Calculated properties

## amorphous In-Zn-O with In:Zn = 5:1, O atom (bonded to 3 In; 2.72 Å from the defect) at an O vacancy (charge +2; the missing O was bonded to 3 In and 1 Zn; nearest metals Zn at 2.5 Å, In at 2.6 Å, In at 2.7 Å, In at 2.7 Å and In at 3.0 Å)
r2SCAN results
remark: such values missed their lab check; a learned potential made the glass
¹⁷O quadrupole coupling constant (C_Q): 4.24 MHz
asymmetry η$_{Q}$ of the quadrupole coupling tensor: 0.68

## amorphous In-Ga-Zn oxide (In:Ga:Zn = 5:1:3), O atom (bonded to 2 In, 1 Ga and 1 Zn; 2.43 Å from the defect) at an O vacancy holding one H (charge +1; as H on metal; the missing O was bonded to 1 Ga and 2 Zn; nearest metals Ga at 1.8 Å, Zn at 2.0 Å, Zn at 2.3 Å, Zn at 2.9 Å and Zn at 3.2 Å)
r2SCAN results
remark: such values missed their lab check; a learned potential made the glass
¹⁷O quadrupole coupling constant (C_Q): -2.91 MHz
asymmetry η$_{Q}$ of the quadrupole coupling tensor: 0.24

## low-density amorphous InGaZnO$_{4}$ (5.53 g/cm³), O atom (bonded to 2 In and 2 Ga; 3.30 Å from the defect) at interstitial H (charge -1; as H on metal; nearest metals In at 1.8 Å, In at 2.1 Å, Zn at 2.9 Å, In at 3.4 Å and In at 3.5 Å)
LAK on r²SCAN geometries results
remark: such values missed their lab check; a learned potential made the glass; usually not the lowest form at this charge
¹⁷O quadrupole coupling constant (C_Q): 2.54 MHz

## amorphous In-Ga-O with In:Ga = 1:2, O atom (bonded to 2 In and 2 Ga at 1.86 to 2.33 Å), defect-free, quenched sample 1
LAK on r²SCAN geometries results
remark: such values missed their lab check; a learned potential made the glass
¹⁷O quadrupole coupling constant (C_Q): 2.94 MHz

## amorphous In-Ga oxide (In:Ga = 1:1), O atom (bonded to 3 In and 1 Ga; 3.60 Å from the defect) at an O vacancy holding two H (charge +2; as one H on metal and a hydroxyl; the missing O was bonded to 1 In and 2 Ga; nearest metals In at 2.0 Å, Ga at 2.2 Å, Ga at 2.2 Å, Ga at 3.2 Å and In at 3.3 Å)
HSE06 on r²SCAN geometries results
remark: such values missed their lab check; a learned potential made the glass; the structure isn't a minimum in HSE06
¹⁷O quadrupole coupling constant (C_Q): 2.93 MHz

## amorphous In-Ga-Zn oxide (In:Ga:Zn = 1:4:1), O atom (bonded to 3 Ga at 1.83 to 1.97 Å), defect-free, quenched sample 2
LAK on r²SCAN geometries results
remark: such values missed their lab check; a learned potential made the glass
¹⁷O quadrupole coupling constant (C_Q): -4.50 MHz

## amorphous multicomponent oxide with In, Ga and Zn cations in a mole ratio of 2:1:1, O atom (bonded to 3 In; 3.83 Å from the defect) at interstitial H (charge -1; as a hydroxyl; nearest metals In at 2.5 Å, In at 2.7 Å, Zn at 2.7 Å, In at 2.8 Å and Ga at 3.0 Å)
HSE06 on r²SCAN geometries results
remark: such values missed their lab check; a learned potential made the glass; metals trap two of the electrons, and in HSE06 such forms are almost never as stable as charge +1; includes a lasting rearrangement of the glass
¹⁷O quadrupole coupling constant (C_Q): 5.19 MHz

## amorphous multicomponent oxide with In, Ga and Zn cations in a mole ratio of 3:1:1, O atom (bonded to 2 In and 3 Zn; to 2 In and 2 Zn without the defect; 2.66 Å from the defect) at interstitial H (charge -1; as H on metal; nearest metals In at 1.8 Å, Zn at 1.9 Å, Ga at 2.7 Å, In at 2.9 Å and In at 3.3 Å)
r2SCAN results
remark: such values missed their lab check; a learned potential made the glass; usually not the lowest form at this charge
¹⁷O quadrupole coupling constant (C_Q): 2.51 MHz
asymmetry η$_{Q}$ of the quadrupole coupling tensor: 0.82

## amorphous multicomponent oxide with In, Ga and Zn cations in a mole ratio of 1:1:4, O atom (bonded to 2 Ga and 2 Zn at 1.87 to 2.08 Å), defect-free, quenched sample 4
r²SCAN with semicore states results
remark: such values missed their lab check; a learned potential made the glass
¹⁷O quadrupole coupling constant (C_Q): -2.60 MHz

## amorphous multicomponent oxide with In, Ga and Zn cations in a mole ratio of 4:1:1, O atom (bonded to 4 In at 2.10 to 2.26 Å), defect-free, quenched sample 2
r²SCAN with semicore states results
remark: such values missed their lab check; a learned potential made the glass
¹⁷O quadrupole coupling constant (C_Q): 2.99 MHz

## amorphous multicomponent oxide with In, Ga and Zn cations in a mole ratio of 10:1:1, O atom (bonded to 3 In at 2.06 to 2.18 Å) (the higher in coupling of 2 such), defect-free, quenched sample 1
r²SCAN with semicore states results
remark: such values missed their lab check; a learned potential made the glass
¹⁷O quadrupole coupling constant (C_Q): 5.93 MHz

## amorphous multicomponent oxide with In, Ga and Zn cations in a mole ratio of 1:2:1, O atom (bonded to 3 Ga; 3.59 Å from the defect) at an O vacancy (charge 0; the missing O was bonded to 3 Ga; nearest metals Ga at 1.6 Å, Ga at 1.6 Å, Ga at 2.4 Å, Ga at 3.2 Å and Zn at 3.4 Å)
r2SCAN results
remark: such values missed their lab check; a learned potential made the glass
¹⁷O quadrupole coupling constant (C_Q): 6.13 MHz
asymmetry η$_{Q}$ of the quadrupole coupling tensor: 0.18

## amorphous multicomponent oxide with In, Ga and Zn cations in a mole ratio of 4:2:3, O atom (bonded to 3 In and 1 Zn; 3.79 Å from the defect) at an O vacancy (charge +2; the missing O was bonded to 1 In, 1 Ga and 1 Zn; nearest metals Zn at 2.1 Å, Ga at 2.4 Å, In at 2.5 Å, In at 3.0 Å and Zn at 3.0 Å)
r2SCAN results
remark: such values missed their lab check; a learned potential made the glass
¹⁷O quadrupole coupling constant (C_Q): 3.94 MHz
asymmetry η$_{Q}$ of the quadrupole coupling tensor: 0.23

## amorphous multicomponent oxide with In, Ga and Zn cations in a mole ratio of 1:3:6, O atom (bonded to 1 Ga and 2 Zn at 1.79 to 1.94 Å), defect-free, quenched sample 1
r2SCAN results
remark: such values missed their lab check; a learned potential made the glass
¹⁷O quadrupole coupling constant (C_Q): 4.76 MHz
asymmetry η$_{Q}$ of the quadrupole coupling tensor: 0.61

## amorphous multicomponent oxide with In, Ga and Zn cations in a mole ratio of 1:1:2, O atom (bonded to 1 Ga and 3 Zn at 1.87 to 2.07 Å), defect-free, quenched sample 3
LAK on r²SCAN geometries results
remark: such values missed their lab check; a learned potential made the glass
¹⁷O quadrupole coupling constant (C_Q): -2.63 MHz

## amorphous In-Ga-O with In:Ga = 3:1, O atom (bonded to 4 In; 2.47 Å from the defect) at an O vacancy (charge +2; the missing O was bonded to 2 In and 1 Ga; nearest metals In at 2.4 Å, In at 2.5 Å, Ga at 3.0 Å, In at 3.2 Å and Ga at 3.4 Å)
LAK on r²SCAN geometries results
remark: such values missed their lab check; a learned potential made the glass
¹⁷O quadrupole coupling constant (C_Q): -2.01 MHz

## am-Ga$_{2}$O$_{3}$, O atom (bonded to 3 Ga; 2.41 Å from the defect) at an O vacancy holding two H (charge +2; as one H on metal and a hydroxyl; the missing O was bonded to 3 Ga; nearest metals Ga at 1.8 Å, Ga at 1.8 Å, Ga at 2.6 Å, Ga at 3.1 Å and Ga at 3.5 Å)
LAK on r²SCAN geometries results
remark: such values missed their lab check; a learned potential made the glass
¹⁷O quadrupole coupling constant (C_Q): 5.07 MHz

## amorphous multicomponent oxide with In, Ga and Zn cations in a mole ratio of 1:3:2, O atom (bonded to 2 Ga and 1 Zn; 3.89 Å from the defect) at an O vacancy holding one H (charge +1; as H on metal; the missing O was bonded to 2 Ga and 1 Zn; nearest metals Ga at 2.0 Å, Ga at 2.0 Å, Zn at 2.9 Å, Ga at 3.2 Å and Ga at 3.3 Å)
HSE06 on r²SCAN geometries results
remark: such values missed their lab check; a learned potential made the glass
¹⁷O quadrupole coupling constant (C_Q): 4.12 MHz

## amorphous multicomponent oxide with In, Ga and Zn cations in a mole ratio of 3:1:2, O atom (bonded to 4 In at 2.12 to 2.26 Å), defect-free, quenched sample 7
LAK on r²SCAN geometries results
remark: such values missed their lab check; a learned potential made the glass
¹⁷O quadrupole coupling constant (C_Q): -1.33 MHz

## amorphous In-Ga-O with In:Ga = 2:1, O atom (bonded to 3 In and 1 Ga; 3.40 Å from the defect) at interstitial H (charge +1; as a hydroxyl; nearest metals Ga at 2.5 Å, Ga at 2.6 Å, In at 2.7 Å, In at 2.8 Å and In at 2.9 Å)
LAK on r²SCAN geometries results
remark: such values missed their lab check; a learned potential made the glass
¹⁷O quadrupole coupling constant (C_Q): -2.39 MHz

## amorphous Ga-Zn-O with Ga:Zn = 1:2, O atom (bonded to 1 Ga and 3 Zn; 3.38 Å from the defect) at interstitial H (charge -1; as a hydroxyl; nearest metals Ga at 2.3 Å, Zn at 2.3 Å, Zn at 2.4 Å, Zn at 2.6 Å and Zn at 2.7 Å)
HSE06 on r²SCAN geometries results
remark: such values missed their lab check; a learned potential made the glass; metals trap two of the electrons, and in HSE06 such forms are almost never as stable as charge +1; includes a lasting rearrangement of the glass
¹⁷O quadrupole coupling constant (C_Q): 2.22 MHz

## amorphous In-Zn-O with In:Zn = 1:2, O atom (bonded to 1 In and 3 Zn at 1.96 to 2.18 Å), defect-free, quenched sample 1
r2SCAN results
remark: such values missed their lab check; a learned potential made the glass
¹⁷O quadrupole coupling constant (C_Q): 1.73 MHz
asymmetry η$_{Q}$ of the quadrupole coupling tensor: 0.56

## amorphous In-Zn-O with In:Zn = 1:5, O atom (bonded to 2 In and 2 Zn; 1.79 Å from the defect) at interstitial H (charge +1; as a hydroxyl; nearest metals Zn at 2.4 Å, In at 2.8 Å, Zn at 2.8 Å, Zn at 2.8 Å and In at 2.9 Å)
r2SCAN results
remark: such values missed their lab check; a learned potential made the glass; includes a lasting rearrangement of the glass
¹⁷O quadrupole coupling constant (C_Q): 2.92 MHz
asymmetry η$_{Q}$ of the quadrupole coupling tensor: 0.73

## amorphous In-Ga-Zn oxide (In:Ga:Zn = 2:3:1), O atom (bonded to 1 In and 2 Ga at 1.84 to 2.07 Å), defect-free, quenched sample 2
LAK on r²SCAN geometries results
remark: such values missed their lab check; a learned potential made the glass
¹⁷O quadrupole coupling constant (C_Q): 5.24 MHz

## am-In$_{2}$O$_{3}$, O atom (bonded to 3 In at 2.04 to 2.14 Å), defect-free, quenched sample 2
LAK on r²SCAN geometries results
remark: such values missed their lab check; a learned potential made the glass
¹⁷O quadrupole coupling constant (C_Q): 5.16 MHz

## amorphous multicomponent oxide with In, Ga and Zn cations in a mole ratio of 3:2:1, O atom (bonded to 2 Ga and 2 Zn at 1.90 to 2.05 Å), defect-free, quenched sample 2
r²SCAN with semicore states results
remark: such values missed their lab check; a learned potential made the glass
¹⁷O quadrupole coupling constant (C_Q): 2.60 MHz

## amorphous multicomponent oxide with In, Ga and Zn cations in a mole ratio of 5:1:6, O atom (bonded to 3 In and 1 Ga; 2.81 Å from the defect) at an O vacancy holding two H (charge 0; as two H on metals; the missing O was bonded to 1 In and 3 Zn; nearest metals Zn at 1.9 Å, Zn at 1.9 Å, In at 2.1 Å, Zn at 2.2 Å and In at 3.6 Å)
LAK on r²SCAN geometries results
remark: such values missed their lab check; a learned potential made the glass; the sign means little, as η is near 1
¹⁷O quadrupole coupling constant (C_Q): 2.82 MHz

## amorphous Ga-Zn-O with Ga:Zn = 5:1, O atom (bonded to 1 Ga and 3 Zn at 1.83 to 2.32 Å), defect-free, quenched sample 1
r2SCAN results
remark: such values missed their lab check; a learned potential made the glass; the sign means little, as η is near 1
¹⁷O quadrupole coupling constant (C_Q): 3.68 MHz
asymmetry η$_{Q}$ of the quadrupole coupling tensor: 0.92